Simulation summary

Formula & Symmetry & System & Method & Result \\
\hline
intermetallic Zr$_6$AuIn & Pm-3, cubic & (221) facet & r2SCAN & electron work function 3.59 eV \\
BiGeTe$_3$ & R-3, rhombohedral & - & HSE06 & calculated band gap 1.11 eV \\
scandium phosphide (ScP$_5$) & P2$_1$/m, monoclinic & - & optB86b-vdW & total magnetic moment per atom 0.00 Bohr magnetons per atom \\
HgCdS2 & P-4m2 & - & DD-r²SCANH with spin-orbit coupling & DD-r2SCANH minimum direct gap minus fundamental gap 0.00 eV \\